Computed values

polycrystalline CsCl-type RuAl interconnect line with no liner, trench twice as deep as wide, 295 K, diffuse walls, grains as long as the conductor is wide | r2SCAN + a Boltzmann-Landauer line model (remark: not checked against measurements; some of the line model's inputs missed their lab checks; the grain boundaries' resistance may not be converged; a grain boundary is taken without spin, though a magnetic state lies lower; another form of a grain boundary would change it) | total resistivity at 8 nm trench width 30.6 uOhm cm | total resistivity at 10 nm trench width 25.7 uOhm cm | total resistivity at 15 nm trench width 19.3 uOhm cm | total resistivity at 20 nm trench width 16.1 uOhm cm | total resistivity at 50 nm trench width 10.4 uOhm cm
polycrystalline hcp Ru interconnect line with no liner, trench twice as deep as wide, 295 K, diffuse walls, grains as long as the conductor is wide | r2SCAN + a Boltzmann-Landauer line model (remark: not checked against measurements; some of the line model's inputs missed their lab checks; the functionals differ widely on the bulk resistivity; the grain boundaries' resistance may not be converged) | total resistivity at 8 nm trench width 20.0 uOhm cm | total resistivity at 10 nm trench width 17.3 uOhm cm | total resistivity at 15 nm trench width 13.6 uOhm cm | total resistivity at 20 nm trench width 11.8 uOhm cm | total resistivity at 50 nm trench width 8.56 uOhm cm